Calculated properties

crystal & system & theory & remark & result \\
\hline
gaseous [AlBr3]2 & name: aluminium tribromide dimer & G0W0@ωB97X-D3(BJ)//ωB97X-D3(BJ) & not checked against measurements & ionisation energy of occupied level 2, counted from the highest, degenerate levels grouped 11.2 eV; ionisation energy of occupied level 3, counted from the highest, degenerate levels grouped 11.5 eV; ionisation energy of occupied level 4, counted from the highest, degenerate levels grouped 11.9 eV; ionisation energy of occupied level 5, counted from the highest, degenerate levels grouped 12.5 eV; ionisation energy of occupied level 6, counted from the highest, degenerate levels grouped 12.8 eV; ionisation energy of occupied level 7, counted from the highest, degenerate levels grouped 13.6 eV \\
gaseous InF(OH)2 & name: fluorodihydroxoindium & G0W0@ωB97X-D3(BJ)//ωB97X-D3(BJ) & not checked against measurements & ionisation energy of occupied level 2, counted from the highest, degenerate levels grouped 12.3 eV; ionisation energy of occupied level 3, counted from the highest, degenerate levels grouped 12.5 eV; ionisation energy of occupied level 4, counted from the highest, degenerate levels grouped 13.8 eV; ionisation energy of occupied level 5, counted from the highest, degenerate levels grouped 15.0 eV; ionisation energy of occupied level 6, counted from the highest, degenerate levels grouped 16.0 eV; ionisation energy of occupied level 7, counted from the highest, degenerate levels grouped 17.2 eV \\
gaseous GaBr3(NHMe2) & name: tribromo(dimethylamine)gallium & G0W0@ωB97X-D3(BJ)//ωB97X-D3(BJ) & not checked against measurements & ionisation energy of occupied level 2, counted from the highest, degenerate levels grouped 10.3 eV; ionisation energy of occupied level 3, counted from the highest, degenerate levels grouped 10.6 eV; ionisation energy of occupied level 4, counted from the highest, degenerate levels grouped 10.7 eV; ionisation energy of occupied level 5, counted from the highest, degenerate levels grouped 11.9 eV; ionisation energy of occupied level 6, counted from the highest, degenerate levels grouped 12.3 eV; ionisation energy of occupied level 7, counted from the highest, degenerate levels grouped 14.7 eV \\
gaseous GaMe2(OMe) & name: methoxodimethylgallium & G0W0@ωB97X-D3(BJ)//ωB97X-D3(BJ) & not checked against measurements & ionisation energy of occupied level 2, counted from the highest, degenerate levels grouped 10.1 eV; ionisation energy of occupied level 3, counted from the highest, degenerate levels grouped 10.6 eV; ionisation energy of occupied level 4, counted from the highest, degenerate levels grouped 12.7 eV; ionisation energy of occupied level 5, counted from the highest, degenerate levels grouped 14.1 eV; ionisation energy of occupied level 6, counted from the highest, degenerate levels grouped 14.7 eV; ionisation energy of occupied level 7, counted from the highest, degenerate levels grouped 15.0 eV \\
gaseous Ga(SiH3) & name: (silyl)gallium & G0W0@ωB97X-D3(BJ)//ωB97X-D3(BJ) & not checked against measurements & ionisation energy of occupied level 2, counted from the highest, degenerate levels grouped 12.0 eV; ionisation energy of occupied level 3, counted from the highest, degenerate levels grouped 12.8 eV; ionisation energy of occupied level 4, counted from the highest, degenerate levels grouped 17.2 eV; ionisation energy of occupied level 5, counted from the highest, degenerate levels grouped 26.5 eV \\